DFT results

formula & symmetry & case & method & ²⁷Al nuclear quadrupole coupling constant (NQCC) [MHz] & site spin magnetisation (Voronoi-cell integration) [electrons] \\
\hline
wurtzite AlN & P6$_3$mc, hexagonal & Al-site Cd (CdAl), charge +1, spin 1, about C1 symmetry, nucleus: Al with 4 N at 1.88 to 1.89 Å, 3.81 Å from the atom with the most spin & DD-PBE0 on HSE06 geometries & -2.93 & 0.002 \\